Simulation summary

SbIO2F4 (P-1) / r2SCAN+D4 / net magnetic moment μ 0.00 μB/atom
BeFe4CrTi2 (P4/mmm) / DFT (PBEsol) / calculated density 7.15 g/cm³ / DOS(EF) 0.22 per eV per atom
AsPO4 (P1) / hybrid DFT (HSE06) / theoretical energy band gap 5.79 eV
Cu3Au-type InMg3 / anisotropic Eliashberg theory in PBEsol / critical temperature within the anisotropic Migdal–Eliashberg formalism 0.1 K; vs measured: superconducting temperature = 2.2 K (AuCu3 type)
PtPdSc2 (P4/mmm) / DFT (r2SCAN) / spectral bandwidth of optical hyperbolicity 0.00 eV / C*ab 34 / CIELAB lightness 74 / red–green coordinate a* -1 / CIE 1976 colour parameter b* 34 / lowest principal plasma energy 6.63 eV
Li2Mg2O5 (P-3m1), gap: G0W0 / the Bethe-Salpeter equation (on r2SCAN's bands) / S1 exciton binding energy (BSE) 1.932 eV / E(first non-dark singlet) − E(S1) 0.000 meV / singlet–triplet energy gap ΔEST 1098.3 meV
Rb2I3Br (Cmcm) / r2SCAN+rVV10 / E_f -1.19 eV per atom
alpha-PbO2-type MgH2, temperature: 300 / DFT (r2SCAN) / r2SCAN Boltzmann-transport lattice thermal conductivity κl along the best-conducting direction at 300 K 23.48 W/mK / Tr(κL)/3 of the isotopically pure material at 300 K (BTE, r2SCAN functional) 23.01 W/mK / four-phonon (4ph) share of scattering among the phonons responsible for heat transport at 300 K from the Peierls–Boltzmann equation in r2SCAN 4 % / phonon mean free path at 50% cumulative lattice thermal conductivity at 300 K (BTE, r2SCAN) 39.2 nm / a-axis lattice thermal conductivity at 300 K (r2SCAN, phonon BTE) 20.26 W/mK / κL along b at 300 K (r2SCAN, phonon BTE) 18.00 W/mK
Ga2Zn2Ca3 (Immm) / DFT (r2SCAN) / net magnetic moment μ 0.00 μB/atom
GaRu4Ta3 (Im-3m) / DFT (r2SCAN) (remark: the magnetic order is undecided) / net magnetic moment μ 0.11 μB/atom
In3TlI2Br2 (Pmm2) / r2SCAN+rVV10 / volume 34.1 Å³/atom
Zn2NH2F3 (C2) / r2SCAN, of the electrons alone, at long wavelengths / birefringence Δn 0.061 / optical index n 1.642
Zr2COI2 (P2/c) / r2SCAN+D4 (remark: or more) / m*e along the heaviest axis 50 m_e
InK3SiS4 (P2_1) / DFT (r2SCAN) / theoretical Eg (direct) 3.04 eV
Ge2Se3Cl2 (Amm2) / rev-vdW-DF2 / calculated density 3.91 g/cm³
GeBrF7 (Amm2) / r2SCAN+rVV10 / principal EFG component Vzz at Br -150.67 10²¹ V/m² / ηQ(Br) 0.14 / ν_NQR(⁷⁹Br) 564.04 MHz / ⁷⁹Br nuclear quadrupole coupling constant 1124.67 MHz
ZrGeTe4 (Cmc21) / derived from a calculation of effective masses (r2SCAN on HSE06+D3's structure, without spin-orbit coupling) / r²SCAN mean in-plane hole mass 0.46 m_e
BiPtTe (P213) / DFT (r2SCAN) / net magnetic moment μ 0.00 μB/atom
Rh2O3 (R-3c) / DFT (r2SCAN) / Tr(κL)/3 of the isotopically pure material at 300 K (BTE, r2SCAN functional) 66.63 W/mK / four-phonon (4ph) share of scattering among the phonons responsible for heat transport at 300 K from the Peierls–Boltzmann equation in r2SCAN 2 %
1H-AlCaSi / linear response in r2SCAN / e-ph coupling parameter λ from the r²SCAN meta-GGA 0.86
Cu2SiSe3 (Imm2), temperature: 600 / scattering in proportion to the density of states in r2SCAN with spin-orbit coupling / Seebeck coefficient S at 600 K and zero doping for a scattering rate proportional to the density of states -58 μV/K
MoTi3C4 (Pm-3m) / linear response in PBEsol / λep 0.74
NbTiLaO6 (Pna2_1) / r2SCANh / theoretical Eg (direct) 4.24 eV / calculated density 5.54 g/cm³
Li2Si4O9 (R3) / r2SCAN+rVV10 / theoretical energy band gap 6.04 eV
KNO3 (R3m) / DFT (r2SCAN) / calculated density 2.23 g/cm³ / energy relative to competing phases -142 meV atom⁻¹ / cohesive energy Ec 3.89 eV per atom; vs measured: KNO3 (Pnma): cohesive energy = 1804.1 kJ/mol (enthalpy of atomisation at 298.15 K); KNO3 (α, orthorhombic, G0_2, Pnma): density = 2.109 g/cm³
SrBa3N2F2 (Cm) / DFT (r2SCAN) / theoretical Eg (direct) 1.47 eV
BiBa2SbI2 (P-4m2) / PBE+D3 / net magnetic moment μ 0.00 μB/atom
Hf3Te2 (I4/mmm) / isotropic Eliashberg theory in PBEsol / isotropic Migdal–Eliashberg critical temperature 0.1 K
HgIBr (P4_2mc) / G₀W₀@r2SCAN (with r2SCAN's spin-orbit coupling added) / smallest direct bandgap in single-shot GW (G₀W₀) with spin–orbit effects 2.41 eV / theoretical energy of the minimum direct gap above Eg in G₀W₀ with SO coupling 0.00 eV
iridarsenite (IrAs2) (P2_1/c) / hybrid DFT (HSE06) / theoretical energy band gap 1.31 eV; vs measured: optical gap = 1.0 eV (300 K, direct, approximate)
MoVNaO6 (P3) / DFT (r2SCAN) / energy relative to competing phases 31 meV atom⁻¹
SrPdH3 (Pm-3m) / DFT (r2SCAN) / spectral bandwidth of optical hyperbolicity 0.00 eV / lowest principal plasma energy 5.57 eV